Calculations on the 4-cation-layer unsupported (101) slab of anatase TiO2 (space group I41/amd) (2×1 surface unit cell, area 39 Å², HF adsorbed on both sides, 4 on each) with r2SCAN+rVV10 (remark: not checked against measurements; these methods wrongly put other TiO2 phases below rutile) yield an energy relative to bulk rutile (P42/mnm) and isolated HF at 0 K of -317.0 meV per cation and a total energy of the uncleaved crystal relative to that of bulk rutile (space group P42/mnm) of -4.3 meV per cation.

With B2GP-PLYP-D3(BJ)//ωB97X-D3(BJ), we obtain for the gas-phase diatomic FeO dissociating to Fe + O (remark: not checked against measurements) a bond cleavage energy at 0 K of 3.36 eV.

With LAK ΔSCF on r2SCAN geometries, we obtain for an O atom (bonded to 1 Si at 1.64 Å and 2 Mo at 2.15 to 2.16 Å; 1.6 Å into the amorphous SiO2 from the electrode's outer plane) in a stack of amorphous SiO2 between Mo(110) electrodes with 1.8 more O per nm² (remark: atoms' shifts narrowly missed their lab check; one small model of the interface; the stack has a lower, rebuilt form; the shift's zero is unsure by a few tenths of an eV) an O 1s BE shift (reference: mean peak position in amorphous SiO2, 3–5.5 Å from the metal) of -1.37 eV.

With PBEsol ΔSCF on r2SCAN+rVV10 geometries, we obtain for a Cl atom (in Cl2Ga; bonded to Ga, and to Al of the surface) of reacted GaCl3 (split into Cl2Ga (on Al and Ni) and Cl (on Al and Ni)) on bare NiAl(110) (coverage 1.08 per nm²) (remark: its lab check passed, but had no case like this; other products may be lower) a BE(Cl 2p3/2) relative to the Fermi edge with single-line experimental calibration of 198.66 eV.